mercury(II) hydroxide nitrate (Hg(NO3)(OH)) (P2_1/c), V_{O} defect, site 4e at 0.44 0.2 0.5; r2SCAN+rVV10 with HSE06 band edges (remark: further charges may be stable); number of unpaired electrons per defect of charge +2 0.00; number of unpaired electrons per defect of charge +1 1; number of unpaired electrons per defect of charge 0 0.00